DFT results

| formula | space group | case | theory | result |
|---|---|---|---|---|
| Al6CoCu3Ni2 | #65 | neutral vacancy on the Al sublattice (14-fold site), supercell size: 24 atoms | HSE06 | density of states within about 0.4 eV of the Fermi level 0.259 states/eV per atom; spin polarisation near the Fermi level -9.69 %; net spin moment of the cell 2.945 μB; largest spin moment on one atom 1.520 μB |
| MgTi5 | P-6m2 | (11-20) surface, 7.3 Å film | PBEsol | surface energy 1.79 J/m² |